Simulation summary

Within RPBE//rev-vdW-DF2, Al(CH3CH(CH2)CH3)* + H* → Al* + CH3CH(CH3)CH3* on Al/Rh-terminated RhAl(110) is found to have a barrier height from the separately adsorbed reactants of 1.83 eV.
the reaction Ir(hfac)* + H* → Ir* + Hhfac* on Ir(211) (Hhfac: hexafluoroacetylacetone (enol), hfac: hexafluoroacetylacetonate) was studied in optB88-vdW//rev-vdW-DF2 (remark: the same calculation in rev-vdW-DF2 missed its lab check; the saddle is only one stage's, and another may be higher; DFT didn't follow the whole path), where its barrier height from the separately adsorbed reactants equals 1.55 eV.
Within r²SCAN+rVV10//rev-vdW-DF2, *CH3N(C)CH2CH(CH3)O + *O → *CH3N(C)CH2CH(CH2)O + *OH on Ni(111) (remark: the same calculation in rev-vdW-DF2 missed its lab check) is found to have a barrier height from the separately adsorbed reactants of 1.72 eV.
the surface reaction N(CH3)2(ads) + HCOOH(ads) → HN(CH3)2(ads) + HCOO(ads) on W(110) was studied in rev-vdW-DF2 (remark: this method missed its lab check), where its barrier height from the separately adsorbed reactants equals 0.55 eV.
Within RPBE//rev-vdW-DF2, Si3H8* + F* → SiH3SiH2SiH2* + HF* on Si-terminated C54-TiSi2(111) is found to have a barrier height from the separately adsorbed reactants of 1.52 eV.
*MoO2F2 + *Si → *MoO2F + *SiF on Mo(110) was studied in rev-vdW-DF2 (remark: this method missed its lab check), where its barrier height from the separately adsorbed reactants equals 0.41 eV.
Within rev-vdW-DF2, N2H4* + O* → NH2NH* + OH* on Ru(0001) (9.8 O/nm² precoverage) (surface cell area 1.02 nm²) (remark: this method missed its lab check on clean surfaces' barriers; the layer rearranges into a higher form than its reference, and a lower one may exist) is found to have a barrier height from the separately adsorbed reactants of 0.77 eV, an ETS − E(separately adsorbed products) of 0.95 eV and a ΔETS relative to the clean surface (gas-phase reference for both) of 0.88 eV.
Within r²SCAN+rVV10//rev-vdW-DF2, cyclo[CCH2CH2CHCHCH2CH2CH]* + O* → cyclo[CCH2CH2CHCHCHCH2CH]* + OH* on Rh(211) (remark: the same calculation in rev-vdW-DF2 missed its lab check; a lower path, on which other bonds change too, may exist; the slab's lower magnetic state isn't used) is found to have a barrier height from the separately adsorbed reactants of 1.58 eV.
Within optB88-vdW//rev-vdW-DF2, the reaction Zr(N(CH3)2)2* + H* → Zr(N(CH3)2)* + HN(CH3)2* on Si-terminated ZrSi2(021) (axes c < a < b) (remark: the same calculation in rev-vdW-DF2 missed its lab check; the saddle is only one stage's, and another may be higher; DFT didn't follow the whole path) is found to have a barrier height from the separately adsorbed reactants of 1.14 eV.
Within r²SCAN+rVV10//rev-vdW-DF2, the reaction MoO2Cl2* + SiH3* → MoO2Cl* + SiH3Cl* on Si-terminated hexagonal MoSi2(10-11) (remark: the same calculation in rev-vdW-DF2 missed its lab check; further bonds break past the saddle) is found to have a barrier height from the separately adsorbed reactants of 1.23 eV.
Within rev-vdW-DF2, the reaction Ti(CH3)(NH)Cl3* + H* → Ti(NH)Cl3* + CH4* on N/Ti-terminated TiN(100) (remark: this method missed its lab check) is found to have a barrier height from the separately adsorbed reactants of 0.91 eV.
Within optB88-vdW//rev-vdW-DF2, the reaction ScCp2* + AlH(CH3)2Cl* → ScHCp2* + Al(CH3)2Cl* on Al/Sc-terminated Al3Sc(111) (remark: the same calculation in rev-vdW-DF2 missed its lab check; the saddle is only one stage's, and another may be higher; DFT didn't follow the whole path) is found to have a barrier height from the separately adsorbed reactants of 0.78 eV.
Within optB88-vdW//rev-vdW-DF2, the reaction Pt(MeCp)(CH3)3* + O* → Pt(MeCp)(CH2)(CH3)2* + OH* on Pt(111) (remark: the same calculation in rev-vdW-DF2 missed its lab check) is found to have a barrier height from the separately adsorbed reactants of 1.30 eV.
the surface step TaBr5* + Al* ⟶ TaBr4* + AlBr* on Al3Ta(110) terminated by Al was studied in optB88-vdW//rev-vdW-DF2 (remark: the same calculation in rev-vdW-DF2 missed its lab check; the saddle has no imaginary mode on a rigid slab; a lower path, on which other bonds change too, may exist; further bonds break past the saddle), where its barrier height from the separately adsorbed reactants equals 0.61 eV.
Within rev-vdW-DF2, the reaction Ir(Me-amd)(CO)2* + H* → Ir(CO)2* + HMe-amd* on Si-terminated IrSi(011) (axes b < a < c) (HMe-amd: N,N'-dimethylacetamidine, Me-amd: N,N'-dimethylacetamidinate) (remark: this method missed its lab check) is found to have a barrier height from the separately adsorbed reactants of 0.48 eV.
Within r²SCAN+rVV10//rev-vdW-DF2, the reaction TiF2* + H* → TiF* + HF* on the Si/Ti-terminated Ti5Si3(0001) surface (remark: the same calculation in rev-vdW-DF2 missed its lab check; run without spin, with rev-vdW-DF2's change with spin added; the program warned about an electronic state) is found to have a barrier height from the separately adsorbed reactants of 3.38 eV.